Calculated properties

hexagonal Al₃Hf₅N (space group P6₃/mcm), dilute Nb dopant by r²SCAN (remark: it replaces Hf) → enthalpy of solution at saturation -0.09 eV, volume change ΔV -4.4 Å³ per solute atom
monoclinic ClHg₂P₃ (space group C2/c), (100) facet, Hg termination above P, from the bulk band edges by HSE06 → conduction band minimum below the vacuum level 4.04 eV
Cs2NaAl3F12 (space group R-3m), (01-12) surface, ending in 2 F over F, from the bulk band edges by r²SCAN → ionization potential (IP) 9.21 eV
monoclinic ordered SrSe₀.₂S₀.₈ (space group C2/m), V_Sr center, at (0, 0, 0), Wyckoff 2a by r2SCAN+rVV10 with HSE06 band edges → ZPL position for electron capture by a center of charge -1 2.42 eV, lattice relaxation energy for electron capture by the -1 charge state 0.47 eV, ⟨ħω⟩ (e⁻ capture, initial q = -1) 22 meV, Huang–Rhys factor (lower bound) for electron capture in the -1 charge state 21.2, classical barrier for nonradiative electron capture in the -1 charge state 2.01 eV, luminescence band maximum for radiative capture of an electron by the defect with charge -1 1.94 eV
monoclinic As₂O₈SrV (space group C2/m), (11-1) facet, O termination above As, O and O, from the bulk band edges by r2SCAN+U → conduction band minimum below the vacuum level 5.84 eV
trigonal BaCa₂MgO₈Si₂ (space group P-3), V_Mg center by r2SCAN with HSE06 band edges → PL band width W(300 K) for electron capture by the -1 state 0.83 eV
tetragonal O₄SnZn₂ (space group P4₁22), N_O center, Wyckoff position 8d at (0.26, 0.48, 0.99) by r2SCAN with HSE06 band edges → zero-phonon energy for hole capture at a centre of charge -1 1.98 eV, relaxation energy for hole capture in charge state -1 0.63 eV, average vibrational quantum for hole capture by a center of charge -1 48 meV, lower limit of the Huang-Rhys parameter for hole capture at q = -1 13.3, classical barrier for nonradiative hole capture in charge state -1 0.72 eV, photoluminescence peak energy for radiative recombination of a valence-band hole with the defect in charge state -1 1.35 eV
K2CdPb (space group Cmcm), (001) surface, ending in half a plane of Cd over K2Pb, from the bulk band edges by r²SCAN → ionization potential (IP) 3.03 eV
tetragonal ordered Mg₀.₅Cd₀.₅S (space group P-4m2), (100) facet, MgS termination above CdS, from the bulk band edges by r²SCAN → ionization potential (IP) 6.35 eV
hexagonal Mg₃Pd₂RuSn₃ (space group P-62m), (11-20) facet, a half layer of Sn termination above 2 Sn and, on the other side, a half layer of Sn termination above 2 Mg by r²SCAN → mean surface energy γ 1.13 J m-2, mean surface stress (fxx + fyy)/2 (tension positive) 1.6 N/m
η-Fe₃NW₃, (100) facet, a half layer of Fe₂N₂ termination above 2 Fe by r²SCAN → outward displacement of the outermost Fe atoms relative to the slab centre -0.13 Å, outward displacement of the outermost N atoms relative to the slab centre -0.34 Å
alpha-Mg₂O₇V₂, (001) facet, O (out of MgVO) termination above a half layer of O, MgV (out of MgVO) and O, from the bulk band edges by HSE06 → conduction band minimum below the vacuum level 4.54 eV
cuprite (Cu₂O), N_O-Mg_Cu pair by HSE06 (remark: Mg_Cu–N_O(0) has rearranged away from the named sites; shallow levels aren't counted) → lowest stable net charge 0 e
YAl3N4 (space group Cm), Y vacancy by r2SCAN with HSE06 band edges (remark: further charges may be stable) → unpaired-spin count for q = +1 0.00, unpaired-spin count for q = 0 1, unpaired-spin count for q = -1 0.00, unpaired-spin count for q = -2 1, unpaired-spin count for q = -3 0.00
monoclinic ordered Cd₀.₅Zn₀.₅S (space group Cm), (010) facet, CdZnS₂ termination above CdZnS₂ by r²SCAN → calculated surface electronic gap 1.94 eV
Pt5InP (space group P4/mmm), (101) surface, ending in Pt over Pt and Pt by r²SCAN → workfunction 4.93 eV
rhombohedral ordered MgTe₀.₂₅Se₀.₇₅ (space group R3m), Mgᵢ center, at the chemical potential limit most favorable to the defect by r2SCAN+rVV10 with HSE06 band edges (remark: further charges may be stable) → formation energy with the Fermi level at midgap 0.68 eV
TeZn, V_Te-N_Te pair by r²SCAN (remark: N_Te–v_Te can rearrange into a lower defect; v_Te can rearrange into a lower defect) → pairing energy (N_Te′ + V_Te•• → (N_Te-V_Te)•, energy released on pairing) 0.80 eV
F2OPt (space group #29), substitutional Tb on the Pt site by r2SCAN+rVV10 with HSE06 band edges (remark: further charges may be stable) → non-4f unpaired-electron count for net charge 0 1, non-4f unpaired-electron count for net charge -1 0.00
BaMg4Ge3 (space group P4/mmm), (001) surface, ending in half a plane of Ba over Ge by r²SCAN → workfunction 2.75 eV
orthorhombic F₂NP (space group Cmc2₁), Hᵢ center, at the chemical potential limit most favorable to the defect by r2SCAN+rVV10 with HSE06 band edges → formation energy E_f of the defect with charge +1 for a Fermi level at the top of the valence band -1.76 eV, formation energy E_f of the defect with charge 0 for a Fermi level at the top of the valence band 2.80 eV, formation energy E_f of the defect with charge -1 for a Fermi level at the top of the valence band 6.32 eV
La0.5Y0.5VO3 (space group P21/c), random alloy by r2SCAN+U → alloy mixing energy E_mix 18.4 meV per atom, regular-solution interaction parameter 0.368 eV per shared site, total spin moment per atom 0.00 μB per atom, mass density 6.01 g/cm3, excess volume relative to Vegard's law 0.4 %
Ni₀.₅Fe₀.₅MoO₄ (space group P2/c), random mixed crystal by r2SCAN+U (remark: The cell didn't keep the structure that is given, since the atoms of one kind of site moved 0.09 Å together, so its values are those of a distorted form) → alloy mixing energy E_mix 0.1 meV per atom, regular-solution interaction parameter 0.001 eV per shared site, total spin moment per atom 0.00 μB per atom, mass density 5.52 g/cm3, excess volume relative to Vegard's law 0.1 %
RTP (O₅PRbTi) by r2SCAN with HSE06 band edges (remark: only lower bounds) → n-type doping limit below the CBM -0.27 eV